Computed values

| Compound | Space group | Case | Functional | Remark | Result |
|---|---|---|---|---|---|
| SbScSr | P4/nmm | (100)-oriented surface, t_film = 6.8 Å | PBEsol | - | N(E) within ~0.2 eV of EF 1.064 states/eV per atom |
| RhPt2Al3 | P4/mmm | (110) surface, 6.2 Å film | optB86b-vdW | - | N(E) within ~0.2 eV of EF 0.455 states/eV per atom |
| STi3 | Cmcm | (110)-oriented surface, t_film = 9.4 Å | WC | - | N(E) within ~0.2 eV of EF 0.851 states/eV per atom |
| CuO6RhSr2 | - | (100) thin film, approximately 10 Å thick | r2SCAN | - | N(E) within ~0.2 eV of EF 0.167 states/eV per atom; spin polarisation near the Fermi level -86.39 %; maximum spin magnetic moment on a single atom 1.221 μB |
| CaLaZn | I4mm | (100) surface, 3.6 Å film | r2SCAN | doubtful | N(E) within ~0.2 eV of EF 1.251 states/eV per atom |
| CaMg3Zn | P2_1/m | (010)-oriented surface, t_film = 8.5 Å | BEEF-vdW | doubtful | N(E) within ~0.2 eV of EF 0.509 states/eV per atom |
| BaCuSi | P4/nmm | (100)-oriented surface, t_film = 10.4 Å | rVV10 | - | N(E) within ~0.2 eV of EF 0.459 states/eV per atom |
| LaNi4Y2Zn2 | C2/m | (010)-oriented surface, t_film = 8.2 Å | vdW-DF3-opt1 | - | N(E) within ~0.2 eV of EF 0.884 states/eV per atom |
| D1a MoNi4 | - | (101)-oriented surface, t_film = 11.9 Å | r2SCAN | - | N(E) within ~0.2 eV of EF 0.963 states/eV per atom |
| Ag4AuPd | C2/m | (100)-oriented surface, t_film = 12.8 Å | AM05 | - | N(E) within ~0.2 eV of EF 0.300 states/eV per atom |
| Y3AlSe2 | Immm | (001) surface, 19.0 Å film | PBEsol | - | N(E) within ~0.2 eV of EF 0.298 states/eV per atom |
| MnTaTi2 | P4/mmm | (110)-oriented surface, t_film = 8.4 Å | rev-vdW-DF2 | - | N(E) within ~0.2 eV of EF 1.031 states/eV per atom |
| BaPd2Sb2Zr | P-3m1 | (10-10)-oriented surface, t_film = 11.8 Å | SOGGA | - | N(E) within ~0.2 eV of EF 0.474 states/eV per atom |
| L21 AlNi2V | - | (110)-oriented surface, t_film = 10.1 Å | PBEsol | - | N(E) within ~0.2 eV of EF 0.976 states/eV per atom |
| NbO8TiW2 | - | (010) thin film, thickness t ≈ 10 Å (ordered-cell indices), S substitution at the outermost O sites | PBEsol | - | N(E) within ~0.2 eV of EF 0.487 states/eV per atom |
| NiTe | I4/m | (100) surface, 13.6 Å film | mBEEF | - | N(E) within ~0.2 eV of EF 0.500 states/eV per atom |
| GaSc3 | Pm-3m | (311)-oriented surface, t_film = 7.8 Å | WC | - | N(E) within ~0.2 eV of EF 1.580 states/eV per atom |
| BiInO2 | R-3m | (11-20)-oriented surface, t_film = 8.4 Å | LDA | - | N(E) within ~0.2 eV of EF 0.308 states/eV per atom |
| Ag4ScY | Cmmm | - | r2SCAN+rVV10 | - | N(E) within ~0.2 eV of EF 0.381 states/eV per atom |
| Ag2RhSr4 | - | (110) thin film, film thickness ~13 Å, plane indexed on the ordered lattice | BEEF-vdW | - | N(E) within ~0.2 eV of EF 0.681 states/eV per atom |
| Y3Co | Pnma | (100) surface, 10.3 Å film | r2SCAN | - | N(E) within ~0.2 eV of EF 1.018 states/eV per atom |
| CSe3Ta3 | R-3 | ultrathin sheet, thickness of 2 layers | LDA | - | N(E) within ~0.2 eV of EF 0.421 states/eV per atom |
| AgAu2CuSn2 | Immm | (001)-oriented surface, t_film = 13.5 Å | PBEsol | doubtful | N(E) within ~0.2 eV of EF 0.375 states/eV per atom |
| IrRh | Pmmn | (100)-oriented surface, t_film = 12.1 Å | PBEsol | doubtful | N(E) within ~0.2 eV of EF 1.340 states/eV per atom |